tetragonal Zr2WSi2 [P4/mbm], (001) in-plane biaxial strain of +2.4%, no out-of-plane cell relaxation
functional: DFT-PBEsol
DOS within ~0.2 eV of EF: 0.344 states/eV per atom
E(ε) − E(0): 25.56 meV per atom
mean in-plane normal stress in the tension-positive convention: 9.967 GPa

Ti3Te4 [C2/m], at 3 GPa
functional: hybrid DFT (HSE06)
DOS within ~0.2 eV of EF: 0.308 states/eV per atom

trigonal Hf2LiNi3Al2 [P3m1]
functional: DFT-PBEsol
DOS within ~0.2 eV of EF: 0.618 states/eV per atom

trigonal Ge3SSe5 [P31m], cell parameters taken from Pt3SSe5
functional: vdW-DF2
DOS within ~0.2 eV of EF: 0.456 states/eV per atom